Computed values

The etch step (*O)3Si(CH3) + HCl(g) → (*O)3SiCl + CH4(g) (HCl replacing CH3) on α-cristobalite SiO2(101) with 4.9 Si-CH3 per nm² (1.63 nm² surface cell) was studied in r²SCAN+rVV10 (remark: this method missed its lab check on barriers), where its activation energy E$_{a}$ with respect to the adsorbed reactant state equals 1.94 eV, its energy of the transition state with respect to the infinitely separated reactants equals 1.61 eV, its energy barrier for the back reaction from the adsorbed product complex equals 2.80 eV and its overall reaction barrier, taken as the greatest climb from any state to a later one on the energy profile including desorption equals 1.94 eV.